Calculated properties

H loss from adsorbed CH₃CHCH₂ to give CH₂CHCH₂* and H* on the Co/Si termination of CoSi(100) in the presence of preadsorbed Si (15.4 atoms nm⁻²), slab cell with a surface area of 1.17 nm² / rev-vdW-DF2 (remark: this method missed its lab check on clean surfaces' barriers; the surface itself rearranges; the layer rearranges into a higher form than its reference, and a lower one may exist; the barrier may be too high, as the path starts above the reactants' lowest state) / reverse barrier referenced to the products adsorbed separately: 1.82 eV
reaction 3 Al(CH3)3(g) + NiCl2(g) → NiAl(s) + 2 Al(CH3)2Cl(g) + 5 CH3(g) / CCSD(T) with measured sublimation enthalpies and rev-vdW-DF2's formation energy of the solid / enthalpy of reaction at 298 K: 3.35 eV
beta-Ga2O3 in C2/m, C on O's site next to C on O's site, charge -1, spin 1/2, on the O site with 3 Ga at a mean 1.87 Å and the O site with 3 Ga at a mean 1.87 Å, about C2h symmetry, nucleus: O with 4 Ga at 1.86 to 2.25 Å, 2.8 Å from the atom with the most spin, mean of 4 alike / DD-PBE0 on HSE06 geometries / isotropic ¹⁷O hyperfine constant A_iso: 1.73 MHz / anisotropic part b of the ¹⁷O hyperfine interaction (A∥ = a_iso + 2b): -1.32 MHz / ¹⁷O quadrupole coupling constant: 3.23 MHz / local spin population from Voronoi analysis: 0.006 electrons
bimolecular oxidative-addition reaction between PtCl₂(CO)₂(g) and CH₃OH(g) producing PtH(CH₃O)Cl₂(CO)₂(g) / ωB97X-D3(BJ) / q(Pt) (Hirshfeld, product): 0.50 e